First-principles data

Compound & Case & Method & Remark & Result \\
\hline
m-hafnium oxide & vacancy–Nb defect pair ($\mathrm{V_{O}}$–$\mathrm{Nb_{Hf}}$), charge -1, spin 1, on the O site with 4 Hf at a mean 2.20 Å, about C1 symmetry, nucleus: Nb with 6 O at 2.12 to 2.26 Å, part of the defect and with the most spin & hybrid DFT (HSE06) & transition-metal guests' couplings missed their lab check; much of the isotropic part may be the PAW potential's error; the PAW potential put a test molecule's isotropic part far off; the orbital term is left out, and may be large & smallest-magnitude principal value of the ⁹³Nb hyperfine tensor -133 MHz; principal component of A(⁹³Nb) with the second-largest absolute value -187 MHz; largest-magnitude principal value of the ⁹³Nb hyperfine tensor -226 MHz; core-polarisation (CP) term in the isotropic HFCC of niobium-93 -39.9 MHz \\
restructured form of amorphous SiO$_2$ with F & one impact of a neutral 35 eV Ar atom, incident along the normal, aimed at a point 0.1 Å from the highest atom, which is F, on a line that passes 0.10 Å from F 0.8 Å above the top and 1.02 Å from Si 0.4 Å below the top, slab at 0 K, depths below the host's highest atom, negative above it & r2SCAN molecular dynamics & the slab is thin for this impact; one trajectory, not a mean; a learned potential made the glass & projectile depth in the 1 fs snapshot -4.06 Å; projectile depth in the 6 fs snapshot -3.41 Å; projectile depth in the 11 fs snapshot -2.77 Å; projectile depth in the 16.6 fs snapshot -2.13 Å; projectile depth in the 18 fs snapshot -2.01 Å; projectile depth in the 30.6 fs snapshot -1.49 Å \\